{"formula": "BaRh3Cu2", "sg": "P6/mmm", "xc": "r²SCAN", "DOS within ~0.2 eV of EF [states/eV per atom]": 1.082, "polycrystalline shear modulus in the Voigt-Reuss-Hill approximation [GPa]": 52.04, "isotropic Young's modulus in the Voigt–Reuss–Hill (VRH) scheme [GPa]": 137.8, "C11 [GPa]": 185.8, "C12 [GPa]": 98.82, "C13 [GPa]": 98.40}
{"formula": "In5P2Bi2Sb", "sg": "C2", "case": "+0.75% biaxial strain in the (001) plane", "xc": "r²SCAN", "length of lattice vector a [Å]": 14.27, "unit-cell edge length b [Å]": 6.425, "lattice parameter c [Å]": 10.04, "ρ [g/cm^3]": 6.022, "mean nearest-neighbor separation [Å]": 2.674, "shortest Sb–X distance (X in the first shell) [Å]": 2.834}
{"formula": "AuAg", "sg": "I41/amd", "case": "started as Fddd", "xc": "EAM (force field)", "polycrystalline shear modulus in the Voigt-Reuss-Hill approximation [GPa]": 34.01, "isotropic Young's modulus in the Voigt–Reuss–Hill (VRH) scheme [GPa]": 94.34, "C11 [GPa]": 159.8, "C12 [GPa]": 123.8, "C13 [GPa]": 129.3, "C33 [GPa]": 171.2}
{"formula": "Au7Al", "sg": "I4/mmm", "xc": "revTPSS", "DOS within ~0.2 eV of EF [states/eV per atom]": 0.285}